Simulation summary

DFT (PBEsol) predicts that rutile TiO2 with 5 Ti replaced by Zr in a supercell of 8 formula units (one quasi-random cell, stress-free, space group Imm2, the ideal rutile cell's axes a ≤ b, single domain at 0 K and fixed strain) (remark: the same calculation in r2SCAN+rVV10 missed its lab check; the cell is polar, so this may be a frozen ferroelectric's response; undoped rutile TiO2 comes out much too soft) has an average static dielectric constant of 51.5, a static dielectric tensor component εaa of 47.3, a static permittivity εb of 47.3 and a zero-frequency relative permittivity for E ∥ c of 59.7.
r2SCAN+rVV10 predicts that HfO2 (polar orthorhombic Pca2₁) doped with Pr on 12.5% of the cation sublattice and charge-balanced by vacancies on 3.12% of O sites (zero stress, one Hf28Pr4O62 special quasirandom structure (SQS)) (remark: the polar phase is strongly distorted) has a mean static dielectric constant at fixed strain of 24.1, a long-axis (a) static dielectric constant, strain-clamped of 20.8, a strain-clamped static dielectric constant εbb of 25.5 and a clamped static relative permittivity along the polar axis c of 26.0.
r2SCAN+rVV10 predicts that tetragonal (P42/nmc) ZrO2 with Ge on 6.25% of the cation sites, with the dopants filling adjacent cation planes in turn, normal to the polar phase's c axis (stress-free, Zr30Ge2O64 cell) (remark: this method missed its lab check) has a mean static dielectric constant at fixed strain of 38.3, a lowest principal static κ at fixed strain of 19.6, a median principal value of the static relative permittivity tensor, constant strain of 46.3 and a highest principal component of the static clamped-strain permittivity of 49.1.
DFT (PBEsol) gives rutile TiO2 with 2 Al for Ti and 2 interstitial Li in 8 formula units (lowest arrangement found, stress-free, space group C2, the ideal rutile cell's axes a ≤ b, single domain at 0 K and fixed strain) (remark: the same calculation in r2SCAN+rVV10 missed its lab check; undoped rutile TiO2 comes out much too soft) an average static dielectric constant of 38.3, a static dielectric tensor component εaa of 29.5, a static permittivity εb of 30.0 and a zero-frequency relative permittivity for E ∥ c of 55.4.
HSE06 hybrid DFT predicts that HfO2 in the monoclinic P21/c structure with 1.56% O-site vacancies, uncompensated (unstrained Hf32O63 supercell) (remark: not checked against measurements) has a mean static dielectric constant at fixed strain of 16.9, an average ion-clamped dielectric constant ε∞ of 4.40, a lowest principal static κ at fixed strain of 14.2, a median principal value of the static relative permittivity tensor, constant strain of 17.4 and a highest principal component of the static clamped-strain permittivity of 19.2.
DFT-LDA gives monoclinic HfO2, space group P21/c, doped with antimony (18.8% of cation sites) and containing 4.69% compensating oxygen vacancies (zero stress, one Hf26Sb6O61 special quasirandom structure (SQS)) a mean static dielectric constant at fixed strain of 20.4, a lowest principal static κ at fixed strain of 17.3, a median principal value of the static relative permittivity tensor, constant strain of 20.5 and a highest principal component of the static clamped-strain permittivity of 23.3.
r2SCAN meta-GGA gives tetragonal (P42/nmc) ZrO2 with Sr on 6.25% of the cation sites and compensating vacancies on 3.12% of the O sites (clamped to the polar phase's (111) plane at -2% biaxial strain, in its own lowest orientation, one quasi-random Zr30Sr2O62 cell) (remark: the same calculation in r2SCAN+rVV10 missed its lab check; the tetragonal cell is distorted, and is tetragonal only on average; linear only in small fields; functionals disagree widely) a mean static dielectric constant at fixed strain of 42.5, a static ε^S33 in the film frame, fourfold axis at ~55° to the film normal of 28.2, a lowest principal static κ at fixed strain of 23.8, a median principal value of the static relative permittivity tensor, constant strain of 28.2 and a highest principal component of the static clamped-strain permittivity of 75.4.
r2SCAN meta-GGA predicts that HfO2, tetragonal, S.G. P42/nmc, 25% of cation sites occupied by Ce (zero stress, one Hf24Ce8O64 special quasirandom structure (SQS)) (remark: the same calculation in r2SCAN+rVV10 missed its lab check; the tetragonal cell is distorted, and is tetragonal only on average; the cell is held, and may deform if free; linear only in small fields; functionals disagree widely) has a mean static dielectric constant at fixed strain of 40.9, a lowest principal static κ at fixed strain of 23.3, a median principal value of the static relative permittivity tensor, constant strain of 38.5 and a highest principal component of the static clamped-strain permittivity of 60.9.
r2SCAN+rVV10 gives HfO2 (polar orthorhombic Pca2₁) doped with Al on 6.25% of the cation sublattice and charge-balanced by vacancies on 1.56% of O sites ((111) film, εxx = εyy = -2%, single SQS cell (Hf30Al2O63)) (remark: not checked against measurements; the polar phase is strongly distorted) a mean static dielectric constant at fixed strain of 25.2, a through-thickness static dielectric constant at fixed strain of 23.7, an average ion-clamped dielectric constant ε∞ of 4.61, a long-axis (a) static dielectric constant, strain-clamped of 18.3, a strain-clamped static dielectric constant εbb of 27.6 and a clamped static relative permittivity along the polar axis c of 29.9.
DFT (PBEsol) gives anatase-phase TiO2 with 1 Ca substituted for Ti and 1 O atom removed in a cell of 12 formula units (single-domain Cm phase, lowest-energy configuration sampled, clamped at its stress-free lattice, 0 K, parent anatase axes ordered a ≤ b) (remark: the same calculation in r2SCAN+rVV10 missed its lab check) an average static dielectric constant of 42.7, a static dielectric tensor component εaa of 41.9, a static permittivity εb of 61.8 and a zero-frequency relative permittivity for E ∥ c of 24.4.
DFT-LDA gives ZrO2 with the monoclinic P21/c structure and dual cation substitution by Y (12.5%) and Nb (12.5%) (zero stress, one Zr24Y4Nb4O64 special quasirandom structure (SQS)) a mean static dielectric constant at fixed strain of 20.8, a lowest principal static κ at fixed strain of 16.6, a median principal value of the static relative permittivity tensor, constant strain of 21.8 and a highest principal component of the static clamped-strain permittivity of 24.0.
r2SCAN meta-GGA predicts that Hf0.5Zr0.5O2 with the monoclinic P21/c structure and dual cation substitution by Ga (3.12%) and Ta (3.12%) (zero stress, one Hf15Zr15GaTaO64 special quasirandom structure (SQS)) has a mean static dielectric constant at fixed strain of 19.2, a lowest principal static κ at fixed strain of 16.0, a median principal value of the static relative permittivity tensor, constant strain of 20.0 and a highest principal component of the static clamped-strain permittivity of 21.7.
DFT-LDA gives rutile TiO2–GeO2 with (001) superlattice ordering (repeated bilayer of 2 and 2 cation planes, free of stress, P-421m structure, ideal rutile basis ordered so that a ≤ b, constant-strain monodomain values at 0 K) (remark: the same calculation in r2SCAN+rVV10 missed its lab check; undoped rutile TiO2 comes out much too soft) an average static dielectric constant of 120, an ε⊥(ω = 0) normal to the layers of 29.2, a static dielectric tensor component εaa of 166, a static permittivity εb of 166 and a zero-frequency relative permittivity for E ∥ c of 29.2.
r2SCAN+rVV10 gives Hf0.5Zr0.5O2 (polar orthorhombic Pca2₁) doped with Sm on 12.5% of the cation sublattice and charge-balanced by vacancies on 3.12% of O sites (zero stress, one Hf14Zr14Sm4O62 special quasirandom structure (SQS)) (remark: the polar phase is strongly distorted) a mean static dielectric constant at fixed strain of 27.5, a long-axis (a) static dielectric constant, strain-clamped of 22.2, a strain-clamped static dielectric constant εbb of 28.1 and a clamped static relative permittivity along the polar axis c of 32.2.
HSE06 hybrid DFT gives Sm-doped, O-deficient tetragonal ZrO2 (P42/nmc) with Sm on 12.5% of cation sites and compensating vacancies on 3.12% of O sites (zero stress, one Zr28Sm4O62 special quasirandom structure (SQS)) (remark: the same calculation in r2SCAN+rVV10 missed its lab check; the tetragonal cell is distorted, and is tetragonal only on average; the cell is held, and may deform if free) a mean static dielectric constant at fixed strain of 51.3, a lowest principal static κ at fixed strain of 30.2, a median principal value of the static relative permittivity tensor, constant strain of 33.7 and a highest principal component of the static clamped-strain permittivity of 90.1.
DFT-LDA gives anatase TiO2 with 1 In for Ti and 1 F for O in 8 formula units (lowest arrangement found, stress-free, space group Cmm2, the ideal anatase cell's axes a ≤ b, single domain at 0 K and fixed strain) (remark: the same calculation in r2SCAN+rVV10 missed its lab check) an average static dielectric constant of 40.8, a static dielectric tensor component εaa of 38.0, a static permittivity εb of 61.1 and a zero-frequency relative permittivity for E ∥ c of 23.2.
DFT-LDA predicts that Te-doped m-Hf0.5Zr0.5O2 (P21/c), 12.5 cat% Te (zero stress, one Hf14Zr14Te4O64 special quasirandom structure (SQS)) has a mean static dielectric constant at fixed strain of 22.2, a lowest principal static κ at fixed strain of 19.1, a median principal value of the static relative permittivity tensor, constant strain of 22.8 and a highest principal component of the static clamped-strain permittivity of 24.8.
DFT-LDA gives polar orthorhombic (Pca21) Hf0.5Zr0.5O2 ((101) film, εxx = εyy = -1%, single SQS cell (Hf16Zr16O64)) (remark: not checked against measurements) a mean static dielectric constant at fixed strain of 22.1, a through-thickness static dielectric constant at fixed strain of 21.8, an average ion-clamped dielectric constant ε∞ of 5.34, a long-axis (a) static dielectric constant, strain-clamped of 19.8, a strain-clamped static dielectric constant εbb of 23.8 and a clamped static relative permittivity along the polar axis c of 22.7.
r2SCAN meta-GGA gives the monoclinic P21/c phase of HfO2 with 3.12% of the O atoms removed for charge compensation and 12.5% of the cations replaced by Al, layer by layer, in adjacent cation planes normal to the b axis of the ferroelectric phase (unstrained Hf28Al4O62 supercell) a mean static dielectric constant at fixed strain of 16.7, a lowest principal static κ at fixed strain of 14.4, a median principal value of the static relative permittivity tensor, constant strain of 17.0 and a highest principal component of the static clamped-strain permittivity of 18.6.
DFT (PBEsol) gives tetragonal (P42/nmc) ZrO2 co-doped with La on 12.5% and Ce on 6.25% of the cation sites, with compensating vacancies on 3.12% of the O sites (zero stress, one Zr26La4Ce2O62 special quasirandom structure (SQS)) (remark: the same calculation in r2SCAN+rVV10 missed its lab check; the tetragonal cell is distorted, and is tetragonal only on average) a mean static dielectric constant at fixed strain of 38.3, a lowest principal static κ at fixed strain of 29.2, a median principal value of the static relative permittivity tensor, constant strain of 32.9 and a highest principal component of the static clamped-strain permittivity of 52.7.
r2SCAN meta-GGA gives monoclinic (P21/c) Hf0.5Zr0.5O2 with Ge on 6.25% of the cation sites (clamped to the polar phase's (111) plane at 0% biaxial strain, in its own lowest orientation, one quasi-random Hf15Zr15Ge2O64 cell) (remark: not checked against measurements; the monoclinic phase is strongly distorted) a mean static dielectric constant at fixed strain of 28.3, an out-of-plane static dielectric constant at constant strain, long axis about 55° and twofold axis about 55° off the film normal, the normal lying in its acute angle of 23.9, an average ion-clamped dielectric constant ε∞ of 4.67, a lowest principal static κ at fixed strain of 17.6, a median principal value of the static relative permittivity tensor, constant strain of 26.3 and a highest principal component of the static clamped-strain permittivity of 41.0.
DFT-LDA gives a (111)-oriented SrTiO3/LaScO3 perovskite superlattice (3 and 1 cation planes in turn, stress-free, space group P1, pseudocubic axes a ≤ b ≤ c, single domain at 0 K and fixed strain) (remark: the same calculation in r2SCAN+rVV10 missed its lab check; the cell is polar, so this may be a frozen ferroelectric's response; omits the quantum motion that keeps real SrTiO3 non-polar) an average static dielectric constant of 75.1, an ε⊥(ω = 0) normal to the layers of 78.9, a static dielectric tensor component εaa of 75.1, a static permittivity εb of 78.5 and a zero-frequency relative permittivity for E ∥ c of 71.7.
r2SCAN+rVV10 predicts that polar orthorhombic (Pca21) Hf0.75Zr0.25O2 with Sr on 6.25% of the cation sites and compensating vacancies on 3.12% of the O sites (stress-free, one quasi-random Hf23Zr7Sr2O62 cell) has a mean static dielectric constant at fixed strain of 22.0, a long-axis (a) static dielectric constant, strain-clamped of 20.0, a strain-clamped static dielectric constant εbb of 22.3 and a clamped static relative permittivity along the polar axis c of 23.6.
r2SCAN+rVV10 predicts that 25 cation% Zr-substituted m-phase HfO2 (P21/c) with sequential dopant filling of contiguous cation layers stacked along the a direction of the polar phase (unstrained Hf24Zr8O64 supercell) has a mean static dielectric constant at fixed strain of 17.9, a lowest principal static κ at fixed strain of 14.6, a median principal value of the static relative permittivity tensor, constant strain of 18.7 and a highest principal component of the static clamped-strain permittivity of 20.4.
DFT (PBEsol) gives rutile-structured TiO2 with Ti-site co-substitution of 1 Dy and 1 Ta per 8-f.u. supercell (lowest-energy ordering found, stress-free Cm structure, ideal rutile setting with a ≤ b, clamped single-domain response at 0 K) (remark: the same calculation in r2SCAN+rVV10 missed its lab check; a very soft mode makes the permittivity uncertain along one axis; the cell is polar, so this may be a frozen ferroelectric's response; undoped rutile TiO2 comes out much too soft) an average static dielectric constant of 194, a static dielectric tensor component εaa of 241, a static permittivity εb of 241 and a zero-frequency relative permittivity for E ∥ c of 101.
r2SCAN+rVV10 with PBEsol's Born charges and ε∞ gives rutile TiO2–SiO2 with (110) superlattice ordering (3 and 1 cation planes in turn, stress-free, space group Pmma, the ideal rutile cell's axes a ≤ b, single domain at 0 K and fixed strain) (remark: this method missed its lab check; functionals give different space groups; undoped rutile TiO2 comes out much too soft) an average static dielectric constant of 99.4, an ε⊥(ω = 0) normal to the layers of 43.4, a static dielectric tensor component εaa of 56.3, a static permittivity εb of 56.3 and a zero-frequency relative permittivity for E ∥ c of 186.
r2SCAN meta-GGA gives Pca2_1 HfO2:(Y,Si) with 12.5% Y and 6.25% Si on the cation sublattice and 3.12% charge-compensating V_O on the O sublattice (zero stress, one Hf26Y4Si2O62 special quasirandom structure (SQS)) (remark: the polar phase is strongly distorted) a mean static dielectric constant at fixed strain of 30.9, a long-axis (a) static dielectric constant, strain-clamped of 20.2, a strain-clamped static dielectric constant εbb of 27.3 and a clamped static relative permittivity along the polar axis c of 45.2.
r2SCAN meta-GGA gives monoclinic ZrO2, space group P21/c, doped with gadolinium (6.25% of cation sites) and containing 1.56% compensating oxygen vacancies (coherent with the (111) plane of the polar phase at +2% biaxial strain, in its own most stable orientation, one SQS supercell (Zr30Gd2O63)) (remark: not checked against measurements) a mean static dielectric constant at fixed strain of 21.3, a static κ normal to the film at fixed strain, with the long axis about 55° and the 2-fold axis about 55° off the film normal and the normal in the obtuse angle of 21.9, an average ion-clamped dielectric constant ε∞ of 4.92, a lowest principal static κ at fixed strain of 18.2, a median principal value of the static relative permittivity tensor, constant strain of 22.6 and a highest principal component of the static clamped-strain permittivity of 23.2.
r2SCAN meta-GGA gives tetragonal Hf0.5Zr0.5O2 (P42/nmc) with cation sites 12.5% occupied by W and 6.25% vacant as charge compensation (zero stress, one Zr14Hf12W4O64 special quasirandom structure (SQS)) (remark: the same calculation in r2SCAN+rVV10 missed its lab check; the tetragonal cell is distorted, and is tetragonal only on average) a mean static dielectric constant at fixed strain of 31.0, a lowest principal static κ at fixed strain of 27.5, a median principal value of the static relative permittivity tensor, constant strain of 28.5 and a highest principal component of the static clamped-strain permittivity of 36.9.
r2SCAN meta-GGA gives Mn-doped, O-deficient tetragonal HfO2 (P42/nmc) with Mn on 3.12% of cation sites and compensating vacancies on 1.56% of O sites (zero stress, one Hf31MnO63 special quasirandom structure (SQS)) (remark: the same calculation in r2SCAN+rVV10 missed its lab check; the tetragonal cell is distorted, and is tetragonal only on average; the cell is held, and may deform if free; linear only in small fields; functionals disagree widely) a mean static dielectric constant at fixed strain of 31.1, a lowest principal static κ at fixed strain of 19.7, a median principal value of the static relative permittivity tensor, constant strain of 34.6 and a highest principal component of the static clamped-strain permittivity of 39.0.
r2SCAN+rVV10 gives Sr-doped, O-deficient tetragonal ZrO2 (P42/nmc) with Sr on 3.12% of cation sites and compensating vacancies on 1.56% of O sites (coherent with the (111) plane of the polar phase at +2% biaxial strain, in its own most stable orientation, one SQS supercell (Zr31SrO63)) (remark: this method missed its lab check; the tetragonal cell is distorted, and is tetragonal only on average) a mean static dielectric constant at fixed strain of 31.2, a static ε^S33 in the film frame, fourfold axis at ~55° to the film normal of 28.1, a lowest principal static κ at fixed strain of 22.2, a median principal value of the static relative permittivity tensor, constant strain of 32.8 and a highest principal component of the static clamped-strain permittivity of 38.5.
r2SCAN meta-GGA predicts that polar orthorhombic (Pca21) Hf0.5Zr0.5O2 with La on 6.25% of the cation sites and compensating vacancies on 1.56% of the O sites (stress-free, one quasi-random Hf15Zr15La2O63 cell) has a mean static dielectric constant at fixed strain of 24.7, a long-axis (a) static dielectric constant, strain-clamped of 21.7, a strain-clamped static dielectric constant εbb of 25.9 and a clamped static relative permittivity along the polar axis c of 26.5.